Computed values

Compound & Space group & System & measured & Theory & Remark & Result \\
\hline
MAX-phase Ti$_2$AlN & - & +2% [1$\bar{1}$00] uniaxial strain, lateral dimensions fixed & - & HISS & - & DOS near E$_F$ (about ±0.2 eV) 0.341 states/eV per atom; ΔE vs. the undeformed cell 5.997 meV atom⁻¹; uniaxial tensile stress (negative in compression) 7.285 GPa \\
Cr1 Fe1 Nb6 V4 & C2/m, monoclinic & - & - & DFT (PBEsol) & - & D$_{calc}$ 8.123 g/cm3; mean nearest-neighbour (NN) spacing 2.659 angstrom; cell length b 6.175 angstrom; angle β between the conventional lattice vectors a and c 108.1 deg; mean Cr–neighbor distance (8 nearest neighbors) 2.660 angstrom; mean Fe–neighbor distance (8 nearest neighbors) 2.660 angstrom \\
TiGaB & P-6m2 & +1% biaxial strain in the (0001) plane, other dimensions held & - & r2SCAN meta-GGA & without LO-TO splitting & ω$_{max}$(Γ) 609 cm^-1 \\
Ga1 In1 P2 & P3m1, trigonal & - & Ga1 In1 P2 (phase not stated): band gap = 1.83 eV (p-type) & WC & - & calculated band gap E$_g$ 0.57 eV \\
I1 La1 Pt1 & P$\bar{3}$m1, trigonal & +0.75% (0001) biaxial strain & - & rev-vdW-DF2 & - & calculated minimum vertical band gap 1.153 eV \\
Ir3 Li3 Si2 Sn1 Ti3 & Imm2, orthorhombic & - & - & DFT (PBEsol) & - & cell volume per atom 13.7 Å3/atom \\
In5Br3I2 & C2/m & - & - & DFT-LDA & - & cell volume per atom 34.3 Å3/atom \\
I4 K1 Li2 Rb1 & Amm2, orthorhombic & - & - & HSE06 hybrid DFT & - & calculated band gap E$_g$ 4.82 eV \\
Pd1 Sn1 Y2 & Amm2, orthorhombic & lattice parameters set to Y$_2$PdGe values & - & OFR2 & - & DOS near E$_F$ (about ±0.2 eV) 0.524 states/eV per atom; average electron speed at the Fermi level 3.381 10⁵ m/s \\
In6Al2P5As3 & Cm & - & - & HSE06 hybrid DFT & - & calculated minimum vertical band gap 1.426 eV; m$_h$* (harmonic average over directions) 0.203 m0 \\
Be4 Cs1 P3 & P4/mmm, tetragonal & ε_[100] = +1%, uniaxial & - & DFT (PBEsol) & doubtful & average high-frequency dielectric constant 8.731; directionally averaged long-wavelength refractive index 2.955 \\
Al1 Ti6 Zn1 & Pm$\bar{3}$, cubic & - & - & HSE06 hybrid DFT & - & calculated band gap E$_g$ 0.00 eV \\
S1 Sb8 Te11 & Pm, monoclinic & - & - & PET-OMat-S+D3(BJ) (machine-learned potential) & - & bulk modulus K 27 GPa \\
magnesium germanium nitride & R3m, rhombohedral & ε_[0001] = +0.5%, uniaxial & - & AM05 & - & ΔE vs. the undeformed cell 0.332 meV atom⁻¹; uniaxial tensile stress (negative in compression) 1.358 GPa \\
VPt2Ag & P4/mmm & - & - & DFT-LDA & - & DOS near E$_F$ (about ±0.2 eV) 0.691 states/eV per atom; average electron speed at the Fermi level 4.815 10⁵ m/s \\
N3 Nb2 Ta1 & P6$_3$mc, hexagonal & - & - & HSE06 hybrid DFT & - & calculated band gap E$_g$ 0.00 eV \\
Al1 Cd3 Zn2 & Cmmm, orthorhombic & - & - & r2SCAN meta-GGA & without LO-TO splitting & ω$_{max}$(Γ) 163 cm^-1 \\
Cu2ZnSnS4 & I-4 & +3.6% biaxial strain in the (001) plane & - & DFT (PBEsol) & - & calculated band gap E$_g$ 0.00 eV \\
Bi1 Cd1 P1 Si1 & I2$_1$2$_1$2$_1$, orthorhombic & ε_[010] = +2.4%, uniaxial & - & BEEF-vdW & - & cell volume per atom 28.1 Å3/atom \\
Ag4 Cl5 Na1 & I4/mmm, tetragonal & ε_[001] = +1.5%, uniaxial & - & HISS+SOC & - & calculated minimum vertical band gap 4.660 eV; ΔE vs. the undeformed cell 0.561 meV atom⁻¹; uniaxial tensile stress (negative in compression) 0.531 GPa \\
Nb1 Rh1 Zr2 & P4/mmm, tetragonal & lattice parameters set to Zr$_2$NbAu values & - & SCAN & - & DOS near E$_F$ (about ±0.2 eV) 1.119 states/eV per atom; average electron speed at the Fermi level 3.521 10⁵ m/s \\
Cu2 La1 Mg1 & Fm$\bar{3}$m, cubic & +3.6% (111) biaxial strain & - & optB88-vdW & - & DOS near E$_F$ (about ±0.2 eV) 0.719 states/eV per atom; average electron speed at the Fermi level 4.122 10⁵ m/s; average in-plane stress (tensile positive) 2.956 GPa \\
Ag1 Ni2 Si1 & I4/mcm, tetragonal & - & - & r2SCAN meta-GGA & - & DOS near E$_F$ (about ±0.4 eV) 0.459 states/eV per atom \\
Cd1 Mg1 O2 & Pmmn, orthorhombic & - & - & r2SCAN meta-GGA & - & cell volume per atom 11.3 Å3/atom \\
Li2ThBr2I4 & C2/m & - & - & DFT (PBEsol) & - & cell volume per atom 39.9 Å3/atom \\
stannite Cu$_2$HgSnSe$_4$ & - & under +4.5% shear between [001] and [110] & - & DFT (PBEsol) & without LO-TO splitting & ω$_{max}$(Γ) 224 cm^-1 \\
In1 S2 Sc1 & R3m, rhombohedral & - & - & BLYP & - & m$_h$* (harmonic average over directions) 0.364 m0 \\
Mo1 Nb3 & Immm, orthorhombic & - & - & HSE03 & - & DOS near E$_F$ (about ±0.2 eV) 0.821 states/eV per atom; average electron speed at the Fermi level 5.106 10⁵ m/s \\
Ga1 Tl2 Zr1 & I4/mmm, tetragonal & - & - & PET-OMAD-S (machine-learned potential) & - & lowest zone-centre optic mode frequency (negative when imaginary) 44.79 cm^-1 \\
Bi1 Cl6 K1 Mg1 & P312, trigonal & - & - & DFT (PBEsol) & - & cell volume per atom 30.0 Å3/atom \\
Ag1 Ni2 S4 V1 & P$\bar{4}$2m, tetragonal & ε_[110] = -1.2%, uniaxial & - & r2SCAN meta-GGA & - & magnetic moment 0.25 μB/atom \\
ZnHg3Te4 & P-43m & - & - & r2SCAN meta-GGA & - & lowest zone-centre optic mode frequency (negative when imaginary) 16.57 cm^-1 \\